crystal & space group & method & E$_{f}$ [eV/atom] \\
\hline
InGa3AsP3 & Amm2 & r²SCAN & -0.4 \\
dihafnium nitride & P4$_{2}$/mnm & WC & -1.5 \\
Ir1 Pd3 Y2 & R$\bar{3}$m & PBEsol & -0.8 \\
As8 O8 S1 Te3 & P4/mmm & PBEsol & -0.5 \\